DFT results

Na3TaSeS3 [R3c] by r²SCAN+rVV10, for one domain at 0 K => abs(d33) 24.0 pC/N
Na2W2O7 [Ima2] by r²SCAN, for one domain at 0 K => abs(d33) 11.7 pC/N
wurtzite LaN [P63mc] by r²SCAN, for one domain at 0 K => abs(d33) 82.8 pC/N
BaSeO3 [R3m] by r²SCAN, for one domain at 0 K => abs(d33) 111.9 pC/N
β-AgI [P63mc] by r²SCAN, for one domain at 0 K => abs(d33) 16.5 pC/N
LiVO3 [R3c] by PBEsol, for one domain at 0 K => abs(d33) 9.2 pC/N
rhombohedral BiFeO3 [R3c] by r²SCAN+U+rVV10, for one domain at 0 K => abs(d33) 14.9 pC/N